{"compound": "Sn4As3", "space_group": "R-3m", "observed": "a = 4.09, c = 36.06 Å (laitakarite type)", "method": "DFT-PBEsol", "cell parameter a [Å]": 4.084, "c [Å]": 35.86, "calculated density [g/cc]": 6.728, "average distance from each atom to its closest neighbor [Å]": 2.802, "shortest interatomic distance d_min [Å]": 2.763}
{"compound": "LiBiBr4", "space_group": "C2/m", "system": "sheet, 1 layer", "method": "PBE+D3(BJ)", "calculated Eg (direct) [eV]": 2.740}
{"compound": "In2SeS", "space_group": "P-6m2", "system": "neutral S interstitial, 32-atom simulation cell", "method": "HSE06@PBE", "calculated width of the largest electronic gap close to EF [eV]": 1.249, "calculated energy of the lowest unoccupied state relative to the highest occupied state [eV]": 1.249}
{"compound": "TiWRh2", "space_group": "P4/mmm", "system": "(110) surface, 7.9 Å film", "method": "DFT-PBEsol", "electron work function [eV]": 4.3}
{"compound": "Cd5S3Se2", "space_group": "R3m", "system": "In at the Cd position (site 1 of 5), 6.67% In doping", "method": "DFT-PBE", "remark": "doubtful: the moment doesn't fit the electron count, so bands are partly filled on this k-mesh", "cell spin magnetic moment [Bohr magnetons]": 0.557, "highest spin moment of any atom [Bohr magnetons]": 0.064}
{"compound": "blue gold (AuIn2)", "method": "PBE+D3(BJ)", "average DOS within approximately ±0.2 eV of the Fermi level [states/eV per atom]": 0.348, "average vF [10⁵ m/s]": 11.41}
{"compound": "ZnSiO3", "space_group": "R32", "system": "Cu at the Zn position, site fraction 1/8", "method": "DFT-PBEsol", "cell spin magnetic moment [Bohr magnetons]": 1, "highest spin moment of any atom [Bohr magnetons]": 0.596}
{"compound": "IrPtAl3", "space_group": "P3m1", "system": "(11-20) slab, slab thickness = 8.4 Å", "method": "DFT-PBE", "electron work function [eV]": 4.8}
{"compound": "L12 PtAu3", "space_group": "Pm-3m", "system": "(111) surface, 4.7 Å film", "method": "DFT-PBEsol", "remark": "doubtful: the k-mesh, or the interpolation on it, may be too coarse", "average DOS within approximately ±0.2 eV of the Fermi level [states/eV per atom]": 0.562}
{"compound": "β-SrSi2", "space_group": "I41/amd", "system": "(110) surface, 10.9 Å film", "method": "r²SCAN+D4", "average DOS within approximately ±0.2 eV of the Fermi level [states/eV per atom]": 0.376}
{"compound": "Mg6ZnO7", "space_group": "R-3m", "system": "N at the O position (site 2 of 4), 4.76% N doping", "method": "optB88-vdW", "cell spin magnetic moment [Bohr magnetons]": 1, "highest spin moment of any atom [Bohr magnetons]": 0.691}
{"compound": "SnGeO4", "space_group": "Cmmm", "system": "(010) slab, slab thickness = 6.6 Å", "method": "r²SCAN+rVV10", "ionization potential (IP) [eV]": 8.1}
{"compound": "TlInI2", "system": "sheet", "method": "DFT (LDA)", "ΔEf [eV/atom]": -0.7}
{"compound": "SnSi2Ge3", "space_group": "I-4m2", "system": "(100) slab, 6.1 Å film with H-terminated surfaces", "method": "HSE06@PBE", "calculated Eg (direct) [eV]": 1.683}
{"compound": "alpha-PbF2", "system": "(010) slab, slab thickness = 7.8 Å", "method": "DFT-PBE", "average distance from each atom to its closest neighbor [Å]": 2.359, "film thickness (nucleus to nucleus) [Å]": 6.383, "shortest interatomic distance d_min [Å]": 2.297}
{"compound": "HfZr2GeO8", "space_group": "Pmmm", "method": "DFT-PBE", "remark": "doubtful: it includes the strain energy of another functional's geometry", "ΔEf [eV/atom]": -2.9}